Simulation summary

Formula, Space group, Method, Result
La₂Pt₄InAl₃, No. 115, r²SCAN, elastic constant (C11) 151 GPa; elastic constant (C12) 89.5 GPa; elastic constant (C13) 114 GPa; elastic constant (C33) 154 GPa; elastic constant (C44) 31.7 GPa; elastic constant (C66) 2.3 GPa
Hg₂Mo₂O₇, No. 13, r²SCAN, mean Bader charge (Hg) 0.68 e; mean Bader charge (Mo) 2.82 e; mean Bader charge (O) -1.00 e
K₃Sm₃ThSe₈, No. 166, r2SCAN+rVV10, electron mass (in the ab plane) 0.64 m_e; electron mass (along c) 0.90 m_e
Pa2FePt3Si4, P-4m2, r²SCAN, volume 16.8 Å³ per atom